Simulation summary

Formula; Case; Theory; Remark; Integrated IR absorption intensity per cell, polarised along the surface normal [km/mol]
alpha-cristobalite SiO₂ (101) surface carrying 4.9 × 10¹⁴ single silanols/cm²; "band of the O-H stretch of hydrogen-bonded OH bonded to Si (the higher in wavenumber of 2 such; one mode per cell) at the reacting site before the step Zr-O-H* + HfCl4 → Zr-O-HfCl3* + HCl (earlier: ZrCl4 binds at O-H and loses Cl as HCl, then H2O replaces the grafted group's Cl with OH, releasing HCl (three times)), 1.6 nm² surface cell"; PBEsol; not checked against measurements; 400